Relaxed structures from a DFT study of H2 adsorbed on Al/Sc-terminated Al3Sc(111) precovered with 8.6 CH3 per nm²

They can include metastable forms and reference structures, such as a clean host or a free molecule. Learned potentials proposed many of the starting structures, and made any amorphous part.

A slab (Al48C10H32Sc16), relaxed in rev-vdW-DF2 with the first 32 atoms held:
106
Lattice="11.5808 0 0 -5.7904 10.0292 0 0 0 25" pbc="T T F"
Sc 0 0 6
Al 2.895 0 6
Sc 5.79 0 6
Al 8.686 0 6
Al -1.448 2.507 6
Al 1.448 2.507 6
Al 4.343 2.507 6
Al 7.238 2.507 6
Sc -2.895 5.015 6
Al 0 5.015 6
Sc 2.895 5.015 6
Al 5.79 5.015 6
Al -4.343 7.522 6
Al -1.448 7.522 6
Al 1.448 7.522 6
Al 4.343 7.522 6
Al 1.448 0.836 8.364
Al 4.343 0.836 8.364
Al 7.238 0.836 8.364
Al 10.133 0.836 8.364
Sc 0 3.343 8.364
Al 2.895 3.343 8.364
Sc 5.79 3.343 8.364
Al 8.686 3.343 8.364
Al -1.448 5.85 8.364
Al 1.448 5.85 8.364
Al 4.343 5.85 8.364
Al 7.238 5.85 8.364
Sc -2.895 8.358 8.364
Al 0 8.358 8.364
Sc 2.895 8.358 8.364
Al 5.79 8.358 8.364
Al 2.899 6.65 10.633
Sc 2.867 1.623 10.696
Al -1.452 4.173 10.721
Al 1.46 4.183 10.746
Al 4.342 4.166 10.712
Al 7.232 4.204 10.708
Al -2.89 6.664 10.748
Sc 5.775 6.666 10.745
Al -1.428 9.201 10.748
Al 4.347 9.247 10.73
Al 5.788 1.648 10.759
Al 0.018 1.658 10.755
Sc 8.667 1.71 10.797
Sc 0.019 6.687 10.79
Al -4.378 9.152 10.756
Al 1.436 9.191 10.778
Al 4.187 7.544 12.826
Al 4.286 2.591 12.881
Al -1.537 7.428 13.05
Al -2.806 9.953 13.05
Al 8.801 0.035 13.086
Al 1.473 2.448 13.118
Al -1.437 2.667 13.052
Sc -2.887 5.011 13.119
Al 0.184 4.992 13.062
Sc 2.951 5.054 13.093
Al 7.135 7.543 13.127
Sc 0.008 0.015 13.202
Sc 5.789 0.008 13.229
Al 7.055 2.534 13.161
Al 1.494 7.66 13.152
Al 5.784 4.998 13.282
C 9.484 3.402 14.937
C -1.958 6.581 14.948
C 3.742 0.081 14.997
C 1.167 5.041 14.95
C 6.563 8.155 15.036
C 3.881 9.973 15.002
C 1.097 1.843 15.085
C 6.632 1.876 15.102
C 4.746 5.134 15.123
C 1.004 8.378 15.072
H 8.504 3.883 15.151
H 2.12 4.511 15.157
H -2.896 6.039 15.198
H 3.845 5.759 15.286
H -1.132 9.606 15.348
H 10.546 0.518 15.356
H 1.082 0.797 15.423
H 3.738 1.096 15.42
H 5.834 1.17 15.373
H 9.372 2.423 15.42
H 5.707 7.562 15.385
H 3.965 8.954 15.405
H -5.223 9.18 15.381
H 0.959 9.437 15.373
H 8.837 0.415 15.543
H 0.235 2.347 15.538
H 6.255 2.834 15.496
H -1.344 3.949 15.52
H 0.459 4.417 15.514
H 1.213 6.003 15.473
H -1.135 6.064 15.461
H -2.095 7.54 15.471
H 1.943 8.041 15.544
H -2.845 9.55 15.512
H 1.998 2.25 15.572
H 4.575 4.155 15.595
H -4.146 7.854 15.638
H 0.184 7.857 15.583
H 7.502 1.608 15.717
H 5.517 5.644 15.723
H 7.858 4.891 17.578
H 7.116 4.974 17.666

A slab (Al48C10H32Sc16), relaxed in rev-vdW-DF2 with the first 32 atoms held:
106
Lattice="11.5808 0 0 -5.7904 10.0292 0 0 0 25" pbc="T T F"
Sc 0 0 6
Al 2.895 0 6
Sc 5.79 0 6
Al 8.686 0 6
Al -1.448 2.507 6
Al 1.448 2.507 6
Al 4.343 2.507 6
Al 7.238 2.507 6
Sc -2.895 5.015 6
Al 0 5.015 6
Sc 2.895 5.015 6
Al 5.79 5.015 6
Al -4.343 7.522 6
Al -1.448 7.522 6
Al 1.448 7.522 6
Al 4.343 7.522 6
Al 1.448 0.836 8.364
Al 4.343 0.836 8.364
Al 7.238 0.836 8.364
Al 10.133 0.836 8.364
Sc 0 3.343 8.364
Al 2.895 3.343 8.364
Sc 5.79 3.343 8.364
Al 8.686 3.343 8.364
Al -1.448 5.85 8.364
Al 1.448 5.85 8.364
Al 4.343 5.85 8.364
Al 7.238 5.85 8.364
Sc -2.895 8.358 8.364
Al 0 8.358 8.364
Sc 2.895 8.358 8.364
Al 5.79 8.358 8.364
Al 0.04 1.638 10.676
Al 5.83 1.638 10.677
Sc 2.93 1.682 10.728
Sc 8.721 1.682 10.728
Al -1.449 4.167 10.749
Al 4.341 4.167 10.749
Al -2.88 6.647 10.736
Al 2.91 6.647 10.736
Al -4.36 9.188 10.734
Al -1.474 9.209 10.742
Al 1.43 9.188 10.735
Al 4.316 9.209 10.741
Al 1.454 4.187 10.763
Al 7.245 4.187 10.763
Sc -0.003 6.698 10.771
Sc 5.788 6.698 10.77
Al 1.329 2.4 12.961
Al 7.12 2.4 12.962
Al -1.579 7.426 13.045
Al 4.212 7.426 13.044
Sc 5.738 0 13.116
Sc 11.528 -0.001 13.114
Al 2.946 0.061 13.095
Al 8.737 0.059 13.094
Al -1.397 2.629 13.091
Al 4.394 2.629 13.089
Al 0.114 5.007 13.072
Al 5.904 5.007 13.071
Al -4.384 7.673 13.054
Al 1.407 7.672 13.054
Sc 2.89 4.99 13.194
Sc 8.68 4.989 13.194
C -4.865 8.521 14.947
C 0.926 8.519 14.948
C 3.935 0.167 14.965
C 9.726 0.167 14.964
C 3.797 3.247 15.011
C 9.584 3.247 15.013
C 0.919 4.997 15.001
C 6.71 5 14.999
C -1.909 6.67 14.977
C 3.881 6.669 14.976
H 4.881 0.712 15.171
H 10.673 0.71 15.17
H -4.87 9.615 15.152
H 0.92 9.614 15.154
H 1.841 4.466 15.279
H 7.632 4.47 15.278
H -2.802 6.096 15.269
H 2.987 6.097 15.269
H 2.905 2.748 15.416
H 8.689 2.753 15.418
H -1.979 4.277 15.396
H 3.809 4.277 15.393
H 3.176 0.793 15.456
H 8.969 0.795 15.453
H -1.128 2.782 15.509
H 4.669 2.787 15.507
H 0.152 4.365 15.473
H 5.945 4.368 15.473
H 0.922 5.958 15.534
H 6.712 5.962 15.53
H -1.052 6.219 15.486
H 4.737 6.217 15.486
H -2.096 7.625 15.487
H 3.696 7.625 15.485
H 0.085 8.078 15.5
H 5.875 8.081 15.499
H -3.95 8.204 15.47
H 1.84 8.202 15.47
H -1.806 9.269 15.546
H 3.983 9.27 15.546
H 1.024 1.936 17.056
H 0.891 1.327 17.479

A slab (Al48C10H32Sc16), relaxed in rev-vdW-DF2 with the first 32 atoms held:
106
Lattice="11.5808 0 0 -5.7904 10.0292 0 0 0 25" pbc="T T F"
Sc 0 0 6
Al 2.895 0 6
Sc 5.79 0 6
Al 8.686 0 6
Al -1.448 2.507 6
Al 1.448 2.507 6
Al 4.343 2.507 6
Al 7.238 2.507 6
Sc -2.895 5.015 6
Al 0 5.015 6
Sc 2.895 5.015 6
Al 5.79 5.015 6
Al -4.343 7.522 6
Al -1.448 7.522 6
Al 1.448 7.522 6
Al 4.343 7.522 6
Al 1.448 0.836 8.364
Al 4.343 0.836 8.364
Al 7.238 0.836 8.364
Al 10.133 0.836 8.364
Sc 0 3.343 8.364
Al 2.895 3.343 8.364
Sc 5.79 3.343 8.364
Al 8.686 3.343 8.364
Al -1.448 5.85 8.364
Al 1.448 5.85 8.364
Al 4.343 5.85 8.364
Al 7.238 5.85 8.364
Sc -2.895 8.358 8.364
Al 0 8.358 8.364
Sc 2.895 8.358 8.364
Al 5.79 8.358 8.364
Al 1.413 9.213 10.633
Al -0.01 1.653 10.745
Sc 2.863 1.72 10.699
Al 5.781 1.659 10.743
Al -1.479 4.185 10.745
Al 7.226 4.189 10.73
Al -2.872 6.677 10.706
Sc -0.017 6.712 10.743
Al 2.933 6.661 10.729
Al -1.466 9.203 10.716
Sc 8.669 1.658 10.792
Al 1.423 4.228 10.759
Al 4.317 4.176 10.758
Sc 5.826 6.689 10.796
Al -4.369 9.208 10.759
Al 4.339 9.207 10.78
Al 1.532 7.65 12.829
Al 2.974 0.011 12.878
Al 1.323 2.466 13.046
Al 7.114 2.353 13.058
Al 4.268 2.528 13.126
Al -1.491 2.641 13.057
Al 5.909 4.931 13.056
Sc 8.67 5.012 13.122
Al 0.046 5.094 13.129
Al 4.295 7.407 13.077
Al 2.975 9.93 13.144
Sc -0.012 9.964 13.095
Sc 11.575 0.005 13.227
Sc 2.886 5.01 13.2
Al -4.244 7.667 13.166
Al -1.471 7.532 13.277
C 6.662 1.475 14.947
C 6.872 5.123 14.944
C 1.083 1.726 14.995
C 9.556 3.42 14.959
C 0.872 5.284 15.031
C 3.789 6.695 14.997
C 3.928 3.139 15.095
C -4.6 8.36 15.105
C -0.852 8.369 15.124
C 3.842 9.986 15.064
H 5.716 0.932 15.153
H -2.029 4.5 15.217
H 7.783 5.726 15.157
H 0.142 8.827 15.295
H 0.184 1.197 15.352
H 1.96 1.22 15.421
H 3.035 3.687 15.429
H 1.87 4.97 15.373
H 3.869 5.654 15.355
H 6.084 5.713 15.43
H 0.769 6.32 15.381
H 2.864 7.121 15.407
H -4.825 9.401 15.378
H 4.784 9.495 15.36
H 7.464 0.937 15.467
H 6.495 2.402 15.516
H 1.006 2.701 15.503
H 8.701 2.958 15.471
H -1.122 3.057 15.476
H 6.966 4.196 15.524
H 4.613 7.198 15.524
H -3.58 8.218 15.497
H 3.084 9.339 15.536
H 9.593 0.926 15.579
H 3.818 2.157 15.584
H 4.799 3.627 15.55
H 0.19 4.666 15.636
H -1.612 9.019 15.582
H -0.816 7.45 15.731
H 6.321 7.732 15.719
H 1.248 8.482 17.66
H 1.973 8.417 17.847

A slab (Al48C10H32Sc16), relaxed in rev-vdW-DF2 with the first 32 atoms held:
106
Lattice="11.5808 0 0 -5.7904 10.0292 0 0 0 25" pbc="T T F"
Sc 0 0 6
Al 2.895 0 6
Sc 5.79 0 6
Al 8.686 0 6
Al -1.448 2.507 6
Al 1.448 2.507 6
Al 4.343 2.507 6
Al 7.238 2.507 6
Sc -2.895 5.015 6
Al 0 5.015 6
Sc 2.895 5.015 6
Al 5.79 5.015 6
Al -4.343 7.522 6
Al -1.448 7.522 6
Al 1.448 7.522 6
Al 4.343 7.522 6
Al 1.448 0.836 8.364
Al 4.343 0.836 8.364
Al 7.238 0.836 8.364
Al 10.133 0.836 8.364
Sc 0 3.343 8.364
Al 2.895 3.343 8.364
Sc 5.79 3.343 8.364
Al 8.686 3.343 8.364
Al -1.448 5.85 8.364
Al 1.448 5.85 8.364
Al 4.343 5.85 8.364
Al 7.238 5.85 8.364
Sc -2.895 8.358 8.364
Al 0 8.358 8.364
Sc 2.895 8.358 8.364
Al 5.79 8.358 8.364
Al -1.429 4.17 10.73
Al 1.476 4.222 10.67
Al 4.362 4.17 10.73
Al 7.266 4.222 10.67
Al -2.886 6.692 10.723
Sc -0.012 6.706 10.712
Al 2.904 6.692 10.723
Sc 5.779 6.706 10.713
Al -1.438 9.251 10.743
Al 4.353 9.251 10.743
Al 0.019 1.673 10.763
Sc 2.878 1.688 10.796
Al 5.809 1.674 10.762
Sc 8.669 1.688 10.796
Al -4.372 9.194 10.773
Al 1.419 9.194 10.773
Al 0.175 4.965 12.934
Al 5.966 4.966 12.934
Al -1.555 7.446 12.997
Al 4.235 7.446 12.997
Al 1.326 2.49 13.136
Al 7.116 2.49 13.136
Al -1.486 2.634 13.07
Al 4.304 2.634 13.07
Sc -2.851 5.016 13.084
Sc 2.938 5.016 13.087
Al 1.349 7.543 13.127
Al 7.139 7.541 13.129
Al -2.797 9.992 13.088
Al 2.994 9.992 13.086
Sc 5.779 0.006 13.223
Sc 11.569 0.005 13.223
C 3.746 3.427 14.942
C 9.535 3.426 14.941
C -1.903 6.532 14.877
C 3.883 6.532 14.878
C -1.972 9.952 15.022
C 3.82 9.954 15.021
C 0.936 1.758 15.067
C 6.725 1.757 15.066
C 0.95 8.194 15.068
C 6.739 8.192 15.07
H 2.839 4.03 15.163
H 8.629 4.032 15.16
H -2.846 6.022 15.164
H 2.937 6.026 15.165
H -1.069 5.96 15.312
H 4.713 5.957 15.313
H -1.058 9.403 15.293
H 4.732 9.402 15.293
H 0.043 1.19 15.37
H 5.829 1.193 15.368
H -1.965 7.47 15.445
H 3.825 7.471 15.445
H -4.893 9.251 15.376
H 0.894 9.253 15.375
H 3.521 2.502 15.485
H 9.305 2.503 15.485
H 0.761 2.749 15.519
H 6.553 2.748 15.52
H -1.203 3.9 15.464
H 4.589 3.902 15.464
H 0.118 7.665 15.546
H 5.904 7.668 15.547
H -2.76 9.348 15.49
H 3.031 9.352 15.489
H 3.842 0.862 15.586
H 9.637 0.864 15.584
H 1.792 1.314 15.59
H 7.578 1.309 15.59
H -3.936 7.83 15.576
H 1.859 7.837 15.571
H 6.75 5.278 16.81
H 6.992 5.001 17.467

A slab (Al48C10H32Sc16), relaxed in rev-vdW-DF2 with the first 32 atoms held:
106
Lattice="11.5808 0 0 -5.7904 10.0292 0 0 0 25" pbc="T T F"
Sc 0 0 6
Al 2.895 0 6
Sc 5.79 0 6
Al 8.686 0 6
Al -1.448 2.507 6
Al 1.448 2.507 6
Al 4.343 2.507 6
Al 7.238 2.507 6
Sc -2.895 5.015 6
Al 0 5.015 6
Sc 2.895 5.015 6
Al 5.79 5.015 6
Al -4.343 7.522 6
Al -1.448 7.522 6
Al 1.448 7.522 6
Al 4.343 7.522 6
Al 1.448 0.836 8.364
Al 4.343 0.836 8.364
Al 7.238 0.836 8.364
Al 10.133 0.836 8.364
Sc 0 3.343 8.364
Al 2.895 3.343 8.364
Sc 5.79 3.343 8.364
Al 8.686 3.343 8.364
Al -1.448 5.85 8.364
Al 1.448 5.85 8.364
Al 4.343 5.85 8.364
Al 7.238 5.85 8.364
Sc -2.895 8.358 8.364
Al 0 8.358 8.364
Sc 2.895 8.358 8.364
Al 5.79 8.358 8.364
Al -1.429 4.17 10.73
Al 1.476 4.222 10.67
Al 4.361 4.17 10.73
Al 7.266 4.222 10.67
Al -2.887 6.692 10.723
Sc -0.013 6.706 10.712
Al 2.904 6.692 10.723
Sc 5.778 6.706 10.713
Al -1.439 9.251 10.743
Al 4.352 9.251 10.743
Al 0.018 1.674 10.762
Sc 2.877 1.688 10.796
Al 5.808 1.674 10.762
Sc 8.668 1.688 10.796
Al -4.372 9.194 10.773
Al 1.418 9.194 10.773
Al 0.174 4.966 12.933
Al 5.965 4.966 12.934
Al -1.556 7.446 12.997
Al 4.234 7.446 12.997
Al 1.325 2.49 13.135
Al 7.115 2.49 13.136
Al -1.488 2.634 13.07
Al 4.302 2.634 13.07
Sc -2.852 5.016 13.084
Sc 2.937 5.016 13.086
Al 1.348 7.544 13.126
Al 7.138 7.542 13.128
Al -2.799 9.992 13.087
Al 2.992 9.992 13.086
Sc 5.777 0.006 13.223
Sc 11.567 0.006 13.223
C 3.743 3.428 14.942
C 9.532 3.427 14.941
C -1.905 6.533 14.877
C 3.881 6.533 14.878
C -1.974 9.954 15.022
C 3.818 9.955 15.021
C 0.934 1.758 15.066
C 6.723 1.757 15.066
C 0.947 8.194 15.067
C 6.737 8.193 15.069
H 2.835 4.03 15.162
H 8.626 4.032 15.159
H -2.848 6.023 15.163
H 2.935 6.027 15.164
H -1.072 5.962 15.313
H 4.711 5.959 15.314
H -1.062 9.402 15.293
H 4.729 9.402 15.293
H 0.042 1.189 15.369
H 5.829 1.188 15.367
H -1.969 7.471 15.445
H 3.822 7.473 15.444
H -4.896 9.253 15.375
H 0.891 9.253 15.374
H 3.517 2.503 15.484
H 9.304 2.504 15.485
H 0.756 2.75 15.518
H 6.547 2.747 15.52
H -1.206 3.903 15.463
H 4.585 3.904 15.465
H 0.116 7.664 15.545
H 5.902 7.669 15.546
H -2.764 9.352 15.49
H 3.027 9.354 15.489
H 3.843 0.863 15.585
H 9.635 0.865 15.583
H 1.789 1.317 15.591
H 7.578 1.312 15.59
H -3.938 7.833 15.575
H 1.856 7.837 15.571
H 6.744 5.235 16.799
H 6.948 4.95 17.465
